Computed values

Gd₇V₈MoF₄₈ (space group C2/m) was studied in r2SCAN+U, where its density equals 3.90 g/cm³ and its energy above competing phases equals 66 meV/atom.
The (010) surface plane of Y₁₅Ag₁₆RhSe₃₂ (space group P1) was studied in DFT-r2SCAN, where its surface energy equals 0.53 J/m2.
Sn₂As₂Te₅ (space group P3̄m1) was studied in vdW-DF-cx, where its volume equals 28.9 Å³/atom.
TbCuSi₂ (space group Cmcm) was studied in DFT-r2SCAN, where its volume equals 16.8 Å³/atom.
The (211) surface of antiperovskite La3AlN (space group Pm-3m) was studied in r2SCAN+rVV10, where its work function equals 2.62 eV.
The (114) surface plane of CaPd₅Ge₂ (space group I4/mmm) was studied in DFT-r2SCAN, where its surface energy equals 0.98 J/m2.
Within r2SCANh, Ca7AgPd8Te8O48 (space group P-1) is found to have a calculated band gap of 1.15 eV.
Within r2SCAN+rVV10, barium cyanate (BaC₂O₂N₂) (space group R3̄c) is found to have an energy of formation of -1.41 eV/atom.
Within revTPSS, Ni₇B₃ (space group P6₃mc) is found to have a net moment of 0.00 μB/atom.
Within the study of adsorption in HSE06 (starting from r2SCAN's structures), the (001) surface plane of NaInSb (space group C2/m) is found to have an adsorption energy of CO by HSE06 of -0.14 eV.
Sc₃Zr₂N₅ (space group C2/m) was studied in DFT-r2SCAN, where its density equals 5.53 g/cm³, its cohesive energy equals 6.86 eV/atom and its states at Fermi level equals 0.202 per eV per atom.
Within r2SCAN+U, Li₂CoSnO₄ (space group P2/m) is found to have a calculated band gap of 2.49 eV.
CdS (space group P63mc) was studied in r2SCAN+rVV10, averaged at 300 K, where its mean hole mass equals 1.24 mₑ. As measured, CdS (phase not stated) has a hole mass of 0.8 m_e (weighted average).
The (101) surface plane of AgPd₃S₄ (space group P4₂/m) was studied in DFT-r2SCAN, where its surface energy equals 0.78 J/m2.
Nb₄Au (space group Fmmm) was studied in DFT-r2SCAN (remark: with spin-orbit coupling), where its energy above competing phases equals 47 meV/atom.
silicon(II) sulfide (SiS) (space group Pnma) was studied in optB86b-vdW, where its energy of formation equals -0.30 eV/atom.
Within DFT-HSE06, RbNb(PO₄)₂ (space group C2/m) is found to have a net moment of 0.00 μB/atom.
The (103) surface plane of PbGd₂O₂ (space group I4/mmm) was studied in DFT-r2SCAN, where its adsorption energy of whole CH4 in r2SCAN equals -0.27 eV.
Within DFT-r2SCAN, RuIn₂ (space group Fm3̄m) is found to have a calculated band gap of 0.00 eV.
Y2Se2S (space group Immm) was studied in r2SCAN+rVV10, where its net moment equals 0.00 μB/atom.
Within r2SCAN+U+rVV10, the (111̄) surface plane of Sc₂V₂O₇ (space group C2/m) is found to have an ionization energy of 5.35 eV.
magnesium dodecaboride (MgB₁₂) (space group Fm3̄m) was studied in r2SCAN+rVV10, where its volume equals 7.8 Å³/atom.
Within r2SCAN+rVV10, Gd7Pt2Te2 (space group Imm2) is found to have an energy of formation of -1.09 eV/atom.
The (001) surface plane of gallium(III) fluoride (GaF₃) (space group C2/m) was studied in DFT-r2SCAN, where its ionization energy equals 10.97 eV.